HSE06 predicts that neutral V_Zn in Y3PdZn3Si2 (P31m, No. 157) (27-atom host supercell) has a density of electronic states g(E) within roughly 0.4 eV on either side of the Fermi level of 0.335 states/eV per atom.
r2SCAN gives YAgSn (10-10) (P63mc, No. 186) (4.0 Å thick) an E_vac − EF of 4.0 eV.
r²SCAN+D3(BJ) predicts that the (11-20) surface of MgHg3ZnTe5 (R3m) (4.5 Å film) has a conduction band minimum below the vacuum level of 3.5 eV.
r2SCAN gives Se_As in AlAs (P42/mnm, No. 136) (sublattice concentration 1/16) a substitution energy of 0.8 eV.
r²SCAN+rVV10 predicts that GeS (Amm2, No. 38) has an a-axis length of 3.580 Å, a unit-cell parameter b of 8.842 Å and a length of lattice vector c of 8.095 Å.
r²SCAN-L predicts that ordered Rb0.5Na0.5PbSb0.25As0.75 (Cm, No. 8) (remark: doubtful: it includes the strain energy of another functional's geometry) has an E_form of -0.4 eV atom⁻¹.
LDA predicts that As_Se in ordered CdSe0.5Te0.5 (Pmc21, No. 26) (sublattice concentration 1/8) (remark: doubtful) has a total spin moment ms of the cell of 0.246 μB and a maximum local spin moment of 0.088 μB.
HSE06 gives F substituting for Cl (1-fold site) in Rb2PdHg2Cl8 (C2/m) (1 in 16) an a-axis length of 11.64 Å, a unit-cell parameter b of 7.085 Å, a length of lattice vector c of 10.10 Å, an average nearest-neighbor distance at the doped site of 2.007 Å and a relative change in mean atomic volume of -0.830 %.